tetragonal CuAu₄Si (space group P4/mmm, tetragonal) was studied in r²SCAN, where its colour CIELAB (L*) equals 88, its colour CIELAB (a*) equals 2, its colour CIELAB (b*) equals 9 and its colour CIELAB (C*) equals 10. Within r²SCAN+rVV10, orthorhombic AgTaO(SeO₃)₂ (space group Cmcm, orthorhombic) is found to have a bulk over shear modulus of 1.33, a longitudinal sound speed of 4.14 km/s, a transverse sound speed of 2.54 km/s, a mean sound speed of 2.80 km/s, a Debye temperature of 348 K and a minimum lattice thermal conductivity of 0.89 W/(m K). orthorhombic IrPtZn₆ (space group Fmmm, orthorhombic) was studied in r²SCAN, where its nearest neighbours (Zn–Zn) equals 2.58 Å, its nearest neighbours (Ir–Zn) equals 2.63 Å and its nearest neighbours (Pt–Zn) equals 2.67 Å. monoclinic Cs₄AsH (space group C2/c, monoclinic) was studied in HSE, where its calculated least direct gap equals 1.32 eV and its calculated band gap with spin-orbit coupling equals 1.21 eV. monoclinic Pt₃AgZn₆ (space group P2₁/m, monoclinic) was studied in r²SCAN, where its formation energy equals -0.39 eV/atom. Within r²SCAN, monoclinic Sn₁₅Os₃O₁₄ (space group Cm, monoclinic) is found to have a hole mass (at 5° from the normal to the ab plane) of 1.8 m_e, a hole mass (along b) of 2.3 m_e and a hole mass (at 5° from a) of 19 m_e. Within r²SCAN, orthorhombic SrZr₅N₇ (space group Cmcm, orthorhombic) is found to have a bulk modulus of 195 GPa. Within r²SCAN, tetragonal Rh₂InGa (space group P4/mmm, tetragonal) is found to have a unscreened plasma energy of free electrons of 4.89 eV, a least unscreened plasma energy over polarisations of 4.45 eV, a lowest plasmon of 17.16 eV, a sunlight absorbed by an opaque piece of 46 %, a daylight through a 10 nm film of 30 % and a width of hyperbolic range of 0.00 eV. Within r²SCAN, tetragonal HfRh₅Zn₂ (space group I4/mmm, tetragonal) is found to have a nearest neighbours (Rh–Zn) of 2.60 Å, a nearest neighbours (Hf–Rh) of 2.74 Å and a nearest neighbours (Rh–Rh) of 2.74 Å. Within r²SCAN+rVV10 shifted to the HSE06 gap, orthorhombic NpH₂Br₆ (space group Pnnm, orthorhombic) is found to have a refractive index at 589 nm (along a) of 2.12, a refractive index at 589 nm (along b) of 2.06 and a refractive index at 589 nm (along c) of 1.87. Within r²SCAN+rVV10, monoclinic CdF₄ (space group C2/m, monoclinic) is found to have an electron mass (at 12° from [10−1]) of 1.2 m_e, an electron mass (along b) of 4.3 m_e and an electron mass (at 13° from [101]) of 23 m_e. triclinic C₁₃H₁₆N₄O₂ (space group P-1, triclinic) was studied in r²SCAN+rVV10 shifted to the HSE06 gap, where its refractive index at long wavelengths equals 1.78, its electronic permittivity equals 3.17, its refractive index at 589 nm equals 1.84, its birefringence at long wavelengths equals 0.400, its birefringence at 589 nm equals 0.452 and its Abbe number equals 18.